First-principles data

Cu4GeNi2O10Si (Cm, #8) (+1.5% uniaxial deformation along [001]) was studied in HSE, where its largest local magnetic moment (spin contribution) equals 1.735 μ_B.
Within r2SCAN+rVV10, GeS10Sb6 (R-3m, #166) is found to have a theoretical lowest direct bandgap of 0.553 eV.
Within r2SCAN+SOC, Mo2Sn2Te10V (P-3m1, #164) is found to have a net magnetization of 0.37 μB per atom.
Within r²SCAN, CCrNNb (C2/m, #12) is found to have a cell volume per atom of 10.1 Å^3/atom.